Within DFT (r2SCAN), hexagonal Cu3O [#182] is found to have an energy of formation of -0.16 eV/atom. monoclinic K2LuGaO4 [#10] was studied in DFT (r2SCAN), where its energy of formation equals -2.39 eV/atom. monoclinic K3NaZn2Se4 [#8] was studied in PET-MAD-S 1.6 (machine-learned potential), where its energy of formation equals -1.21 eV/atom. Within MS2, KLiS [P63/mmc] (remark: doubtful: it includes the strain energy of another functional's geometry) is found to have an energy of formation of -1.31 eV/atom. Within r2SCAN+rVV10, rhombohedral FrFeF6 [#166] is found to have an energy of formation of -2.41 eV/atom. rhombohedral InBPSb [#160] was studied in vdW-DF-cx (remark: doubtful: it includes the strain energy of another functional's geometry), where its energy of formation equals 0.22 eV/atom. Within DFT-PBEsol, In6P5As [P-4m2] is found to have an energy of formation of -0.20 eV/atom. Within DFT (r2SCAN), tetragonal Mn4Pd3Ni [#123] is found to have an energy of formation of -0.43 eV/atom. Cs2Te [Pnma] was studied in PET-OMat-S+D3(BJ) (machine-learned potential), where its energy of formation equals -1.04 eV/atom. In the lab, it shows a formation enthalpy of -361.42 kJ/mol (solution calorimetry). tetragonal MgCd2HgSe4 [#121] was studied in DFT (r2SCAN), where its energy of formation equals -0.81 eV/atom. YV2Al4 [I4/mmm] was studied in DFT-PBEsol, where its energy of formation equals -0.35 eV/atom. tetragonal In2PbF4 [#139] was studied in rVV10, where its energy of formation equals -2.13 eV/atom. Within rev-vdW-DF2, Ta2NbRu [Fm-3m] is found to have an energy of formation of -0.28 eV/atom. Within DFT (LDA), Rb3LuBr4Cl2 [P-1] is found to have an energy of formation of -2.16 eV/atom. tetragonal TaW2Mo3 [#123] was studied in DFT-PBEsol, where its energy of formation equals -0.10 eV/atom. cubic PdZn2 [#225] was studied in MACE-MPA-0 (machine-learned potential), where its energy of formation equals -0.24 eV/atom. tetragonal SiPtO4 [#109] was studied in hybrid DFT (HSE06), where its energy of formation equals -1.58 eV/atom. Within r2SCAN+D3(BJ), monoclinic Se2Te [#5] (remark: doubtful: it relaxed to a cell whose proportions differ from the given one's by over 8%) is found to have an energy of formation of -0.01 eV/atom. Within hybrid DFT (HSE06), tetragonal Ta2Mo4CrWN4 [#107] is found to have an energy of formation of -0.55 eV/atom. Ba3Sc2O7 [I4/mmm] was studied in DFT-PBEsol, where its energy of formation equals -2.85 eV/atom. Within DFT-PBEsol, tetragonal LuAsTe [#129] is found to have an energy of formation of -1.09 eV/atom. Within hybrid DFT (HSE06), tetragonal AgIn2Au [#107] (remark: doubtful: it includes the strain energy of another functional's geometry) is found to have an energy of formation of -0.09 eV/atom. Within LAK, monoclinic LaYTa2O8 [#5] (remark: doubtful: it includes the strain energy of another functional's geometry) is found to have an energy of formation of -3.64 eV/atom. Ni2SnO4 [Fd-3m] was studied in r2SCAN+rVV10 (remark: not the ground state), where its energy of formation equals -1.45 eV/atom.